Task: estimate the PW91 result for wurtzite SiGe [P63mc] (-2.25% uniaxial strain along [1-100], other dimensions held).
Answer: ΔE vs. the undeformed cell 5.711 meV atom⁻¹ and uniaxial stress σ (positive in tension) -3.720 GPa

Task: estimate the rVV10 result for BiSbSe3 [R3m] (under biaxial strain of +1% in the (0001) plane, other dimensions fixed).
Answer: ΔE vs. the undeformed cell 1.853 meV atom⁻¹ and mean biaxial stress (tension positive) 1.034 GPa

Q: What does PBEsol give for CuAu-ordered AlGaAs2 [P-4m2] (biaxially strained by +3% in the (110) plane)?
A: The ΔE vs. the undeformed cell is 12.76 meV atom⁻¹ and the mean biaxial stress (tension positive) is 2.968 GPa.

Q: What does optB88-vdW give for MnCoNi6 [P4/mmm] (biaxially strained by +1.6% in the (001) plane) (remark: doubtful: it includes the strain energy of another functional's geometry)?
A: The ΔE vs. the undeformed cell is -2.911 meV atom⁻¹.

Task: estimate the PET-OMAD-S+D3(BJ) (machine-learned potential) result for InGa3Se3S [P3m1] (under biaxial strain of +2.25% in the (0001) plane, other dimensions fixed).
Answer: ΔE vs. the undeformed cell 8.338 meV atom⁻¹ and mean biaxial stress (tension positive) 2.444 GPa

Task: estimate the PET-OMAD-S (machine-learned potential) result for Co3NiSi8 [R-3m] (-3% strain along [1-100], no Poisson relaxation).
Answer: ΔE vs. the undeformed cell 11.13 meV atom⁻¹ and uniaxial stress σ (positive in tension) -9.424 GPa

Task: estimate the PET-MAD-S 1.6 (machine-learned potential) result for W2MoSi6 [C222] (biaxially strained by +0.8% in the (100) plane).
Answer: ΔE vs. the undeformed cell 2.146 meV atom⁻¹ and mean biaxial stress (tension positive) 3.355 GPa

Q: What does LDA give for Zn5S3Se2 [R3m] (biaxially strained by +3% in the (10-10) plane)?
A: The ΔE vs. the undeformed cell is 14.55 meV atom⁻¹ and the mean biaxial stress (tension positive) is 3.959 GPa.

Task: estimate the Stillinger-Weber (force field) result for CdZnSeTe [R3m] ([1-100] axis strained uniaxially by +1.5%).
Answer: ΔE vs. the undeformed cell 1.306 meV atom⁻¹ and uniaxial stress σ (positive in tension) 1.002 GPa

Q: What does CHGNet 0.3.0 (machine-learned potential) give for Sc2InN3 [P-3m1] (biaxially strained by +3% in the (0001) plane)?
A: The ΔE vs. the undeformed cell is 16.85 meV atom⁻¹ and the mean biaxial stress (tension positive) is 7.171 GPa.

Q: What does PBE give for rosiaite-type PbSb2O6 (biaxially strained by +1.5% in the (11-20) plane)?
A: The ΔE vs. the undeformed cell is 2.819 meV atom⁻¹ and the mean biaxial stress (tension positive) is 2.114 GPa.

Q: What does MACE-MPA-0 (machine-learned potential) give for WMo [Pmmm] (biaxially strained by -1.5% in the (100) plane)?
A: The ΔE vs. the undeformed cell is 14.23 meV atom⁻¹ and the mean biaxial stress (tension positive) is -9.780 GPa.

Q: What does rSCAN give for rock-salt SnSe [Fm-3m] (biaxially strained by +2.4% in the (110) plane)?
A: The ΔE vs. the undeformed cell is 9.444 meV atom⁻¹ and the mean biaxial stress (tension positive) is 2.276 GPa.

Q: What does PET-OMat-S+D3(BJ) (machine-learned potential) give for BiSb3S3Te3 [R3m] ([100] axis strained uniaxially by -3%)?
A: The ΔE vs. the undeformed cell is 3.305 meV atom⁻¹ and the uniaxial stress σ (positive in tension) is -1.216 GPa.

Task: estimate the SevenNet-l3i5 (machine-learned potential) result for Fe2Co4InAl [R-3m] (biaxially strained by +2.4% in the (0001) plane).
Answer: ΔE vs. the undeformed cell 15.24 meV atom⁻¹ and mean biaxial stress (tension positive) 7.933 GPa

Q: What does LDA give for InGa2Al2P5 [Imm2] (under biaxial strain of -3.6% in the (010) plane, other dimensions fixed) (remark: doubtful)?
A: The ΔE vs. the undeformed cell is 37.61 meV atom⁻¹.

Task: estimate the PBEsol result for Rb2K3Cl5 [C2/m] (biaxially strained by +2% in the (001) plane).
Answer: ΔE vs. the undeformed cell 1.434 meV atom⁻¹ and mean biaxial stress (tension positive) 0.658 GPa

Q: What does PBE+D3(BJ) give for LaYGeI2 [R3m] (biaxially strained by +3% in the (0001) plane)?
A: The ΔE vs. the undeformed cell is 13.14 meV atom⁻¹ and the mean biaxial stress (tension positive) is 2.021 GPa.

Task: estimate the CHGNet 0.3.0+D3(BJ) (machine-learned potential) result for tetragonal perovskite BaTiO3 (biaxially strained by +1.5% in the (100) plane).
Answer: ΔE vs. the undeformed cell 3.723 meV atom⁻¹ and mean biaxial stress (tension positive) 2.916 GPa

Task: estimate the SevenNet-l3i5 (machine-learned potential) result for Ba2PrSbO6 [Fm-3m] (biaxially strained by +0.8% in the (110) plane).
Answer: ΔE vs. the undeformed cell 1.344 meV atom⁻¹ and mean biaxial stress (tension positive) 1.609 GPa

Q: What does PBEsol+D3 give for Rb4HCl3 [P4/mmm] (biaxially strained by -1% in the (100) plane)?
A: The ΔE vs. the undeformed cell is 0.569 meV atom⁻¹ and the mean biaxial stress (tension positive) is -0.280 GPa.

Task: estimate the GFN1-xTB (tight binding) result for SnSi9 [I-4m2] (-0.5% uniaxial strain along [001]).
Answer: ΔE vs. the undeformed cell 0.144 meV atom⁻¹ and uniaxial stress σ (positive in tension) -0.405 GPa

Q: What does PET-OMAD-S+D3(BJ) (machine-learned potential) give for Ga2AlPAs2 [I-4m2] (+0.75% uniaxial strain along [100])?
A: The ΔE vs. the undeformed cell is 0.396 meV atom⁻¹ and the uniaxial stress σ (positive in tension) is 0.791 GPa.

Task: estimate the revPBE result for CuInPI [I212121] (under +1.5% shear between [010] and [001]).
Answer: ΔE vs. the undeformed cell 0.182 meV atom⁻¹ and shear stress σs 0.153 GPa

Task: estimate the GFN1-xTB (tight binding) result for SnGe7 [Pmm2] (under biaxial strain of +1.6% in the (001) plane, other dimensions fixed).
Answer: ΔE vs. the undeformed cell 5.882 meV atom⁻¹ and mean biaxial stress (tension positive) 2.256 GPa

Task: estimate the PBE+D3(BJ) result for In2GaAlSb4 [P-4m2] ([001] axis strained uniaxially by +3%).
Answer: ΔE vs. the undeformed cell 3.925 meV atom⁻¹ and uniaxial stress σ (positive in tension) 1.320 GPa

Task: estimate the LDA result for Cd2ZnS2Se [I-4m2] (biaxially strained by -1% in the (001) plane).
Answer: ΔE vs. the undeformed cell 0.863 meV atom⁻¹ and mean biaxial stress (tension positive) -0.595 GPa

Task: estimate the PET-OMAD-S (machine-learned potential) result for rhombohedral KNbO3 (biaxially strained by +1.6% in the (0001) plane).
Answer: ΔE vs. the undeformed cell 5.412 meV atom⁻¹ and mean biaxial stress (tension positive) 4.053 GPa

Q: What does CHGNet 0.3.0+D3(BJ) (machine-learned potential) give for ε-InSe [P-6m2] (+1% biaxial strain in the (0001) plane)?
A: The ΔE vs. the undeformed cell is 0.804 meV atom⁻¹ and the mean biaxial stress (tension positive) is 0.353 GPa.

Q: What does SevenNet-l3i5 (machine-learned potential) give for CrTiCN [R3m] (-3% biaxial strain in the (0001) plane, other dimensions held)?
A: The ΔE vs. the undeformed cell is 31.98 meV atom⁻¹ and the mean biaxial stress (tension positive) is -13.71 GPa.

Task: estimate the MACE-MPA-0 (machine-learned potential) result for NbMo3C2N2 [P3m1] ([11-20] axis strained uniaxially by -1.6%).
Answer: ΔE vs. the undeformed cell 3.660 meV atom⁻¹ and uniaxial stress σ (positive in tension) -7.043 GPa

Q: What does PET-OMAD-S (machine-learned potential) give for Ti2TaNbSi2Ge2 [Pmm2] (under biaxial strain of +2% in the (010) plane, other dimensions fixed)?
A: The ΔE vs. the undeformed cell is 14.64 meV atom⁻¹ and the mean biaxial stress (tension positive) is 7.227 GPa.